First-principles data

compound  symmetry  system  method  remark  result
junction of amorphous HfO2 and amorphous SiO2 between TiN(001) slabs with its oxygen content raised by 1.7 atoms per square nanometer  -  O atom (bonded to 4 Hf at 2.09 to 2.58 Å; 2.4 Å from the defect's centre; 4.0 Å into the amorphous HfO2 from the electrode's outer plane) at an O vacancy (4.5 Å into the amorphous HfO2 from the electrode's outer plane) in a stack  r2SCAN ΔSCF  atoms' shifts narrowly missed their lab check; one small model of the interface; a lower structure may be missing; the shift's zero is unsure by a few tenths of an eV  core-level O 1s binding-energy shift (relative to the mean line 3 to 5.5 Å from the metal in the amorphous HfO2 without the defect) -0.08 eV
low-cristobalite SiO2 (101) facet terminated by single silanols at 4.9/nm²  -  O atom (in C3H9O3Si; bonded to O and C; accepting an H bond from O) of the adsorbed product of the step O-SiMe3* + O3 → O-SiMe2(OOOMe)* (earlier: SiMe3(NMe2) binds at O-H and loses NMe2 as HNMe2), at a coverage of 0.61/nm²  PBEsol ΔSCF on r2SCAN+rVV10 geometries  not checked against measurements; the product may have lower forms; less sure, as electrons probably drifted into a level that the hole pulls down  core-level O 1s binding-energy shift (relative to O bonded to O in gaseous O3) -1.57 eV
amorphous SiO2 with a monoclinic HfO2(001) overlayer  -  O atom (bonded to 3 Hf at 2.07 to 2.10 Å; 2.8 Å from the defect's centre; 3.2 Å into the monoclinic HfO2 from the interface) at an O vacancy with added 2 H (charge 0; 1.2 Å into the monoclinic HfO2 from the interface) in a stack  HSE06 ΔSCF  atoms' shifts narrowly missed their lab check; one small model of the interface  core-level O 1s binding-energy shift (relative to the mean line inside the monoclinic HfO2 without the defect) 0.04 eV
SiO2 on Si(001) (model 3)  -  O atom (bonded to 2 Si at 1.62 Å with an angle of 152°; 2.0 Å from the defect's centre; 0.1 Å into the amorphous SiO2 from the interface) at a Si dangling bond (backed by two Si and one O) with added F (charge 0; 0.2 Å into the Si from the interface) in a stack  PBEsol ΔSCF on HSE06 geometries  atoms' shifts narrowly missed their lab check; one small model of the interface  core-level O 1s binding-energy shift (relative to the same atom without the defect) 0.19 eV; initial-state part of the O 1s shift (relative to the same atom without the defect) 0.17 eV; final-state (screening) part of the O 1s shift (relative to the same atom without the defect) 0.02 eV
ordered Hf0.5Zr0.5O2  Pc, monoclinic  V_O defect, polar orthorhombic phase, Hf and Zr in alternate (001) planes, charge +2, on the O site with 2 Hf at 2.04 to 2.14 Å and 1 Zr at 2.17 Å, atom: O with 2 Hf at 2.09 to 2.10 Å and 1 Zr at 2.25 Å, 2.4 Å from the defect  r2SCAN ΔSCF  such values missed their lab check  core-level O 1s binding-energy shift (relative to the same site in the perfect crystal) 0.57 eV; core-level O 1s binding-energy shift (relative to the mean over O's sites in the perfect crystal) 0.35 eV; initial-state part of the O 1s shift (relative to the same site in the perfect crystal) 0.67 eV; final-state (screening) part of the O 1s shift (relative to the same site in the perfect crystal) -0.10 eV
bare β-Si3N4 (0001) surface  -  O atom (bonded to H and C; donating an H bond to O) of intact adsorbed acetylacetone (enol), at a coverage of 0.67/nm²  r2SCAN ΔSCF on r2SCAN+rVV10 geometries  not checked against measurements; the surface is metastable, as it has a lower form; at best metastable, as a reacted form is lower; less sure, as electrons probably drifted into a level that the hole pulls down  core-level O 1s binding-energy shift (relative to O bonded to H and C in gaseous Hacac) 1.08 eV; final-state (screening) part of the O 1s shift (relative to O bonded to H and C in gaseous Hacac) -1.39 eV
clean (001) face of HfO2 in the monoclinic phase  -  O atom (bonded to H and C, and to 2 Hf of the surface; donating an H bond to O) of intact adsorbed MeOH, at a coverage of 0.95/nm²  PBEsol ΔSCF on r2SCAN+rVV10 geometries  not checked against measurements; the surface is metastable, as it has a lower form; at best metastable, as a reacted form is lower  core-level O 1s binding-energy shift (relative to O bonded to H and C in gaseous MeOH) 0.23 eV
amorphous In-Ga-Zn oxide (In:Ga:Zn = 3:1:2)  -  O atom (neighbours Zn at 1.85 Å (which has 4 O), In at 2.05 Å (4 O), In at 2.14 Å (6 O); 3.28 Å from the defect) at an O vacancy holding one H (charge +1; as H on metal; the missing O was bonded to 2 In and 1 Ga; nearest metals In at 2.0 Å, In at 2.4 Å, Ga at 2.4 Å, Ga at 3.2 Å and Zn at 3.5 Å)  LAK ΔSCF on r2SCAN geometries  not checked against measurements; a learned potential made the glass; without the cell's charged background, about 0.2 eV higher per unit of positive charge  core-level O 1s binding-energy shift (relative to its element's mean in the defect-free film) -0.46 eV
monoclinic Ga2O3  -  Ti_Ga defect, charge +1, on the Ga site with 6 O at 1.94 to 2.08 Å, atom: O with 2 Ga at 1.87 to 2.03 Å and 1 Ti at 1.88 Å, 1.9 Å from the defect  PBEsol ΔSCF on r2SCAN geometries  such values missed their lab check  core-level O 1s binding-energy shift (relative to the same site in the perfect crystal) 0.64 eV; core-level O 1s binding-energy shift (relative to the mean over O's sites in the perfect crystal) 0.42 eV
amorphous In-Ga-Zn oxide (In:Ga:Zn = 5:1:6)  -  O atom (neighbours Zn at 1.91 Å (which has 4 O), Zn at 1.95 Å (4 O), Zn at 1.96 Å (5 O), Zn at 2.34 Å (5 O)), defect-free, quenched sample 1  HSE06 ΔSCF on r2SCAN geometries  not checked against measurements; a learned potential made the glass  core-level O 1s binding-energy shift (relative to its element's mean in the defect-free film) -0.52 eV
amorphous In-Ga oxide (In:Ga = 3:1)  -  O atom (neighbours Ga at 1.86 Å (which has 4 O), In at 2.09 Å (6 O), In at 2.15 Å (6 O); 3.41 Å from the defect) at an O vacancy (charge +2; the missing O was bonded to 3 In and 1 Ga; nearest metals In at 2.4 Å, In at 2.4 Å, In at 2.7 Å, Ga at 3.0 Å and Ga at 3.5 Å)  r2SCAN ΔSCF  not checked against measurements; a learned potential made the glass; includes a lasting rearrangement of the glass; without the cell's charged background, about 0.2 eV higher per unit of positive charge  core-level O 1s binding-energy shift (relative to its element's mean in the defect-free film) -0.05 eV
aluminum-doped HfO2/SiO2 on (001) silicon  -  O atom (bonded to 1 Si at 1.61 Å and 1 Hf at 1.93 Å with an angle of 156°; 1.5 Å into the amorphous SiO2 from the SiO2/HfO2 interface nearest the channel's upper face) in a stack  HSE06 ΔSCF  atoms' shifts narrowly missed their lab check; one small model of the interface  core-level O 1s binding-energy shift (relative to the mean line inside the amorphous SiO2 on the channel's upper face) -0.68 eV